Simulation summary

compound; space group; theory; formation energy [eV per atom]
ordered CdGa4P4Se0.5S0.5; Pm, monoclinic; HSE06 hybrid DFT; -0.52